First-principles data

formula	space group	system	functional	mean electron effective mass [electron masses]
Cd₃SeTe₂	Imm2	ε_biax = -1.5% in the (010) plane	WC	0.05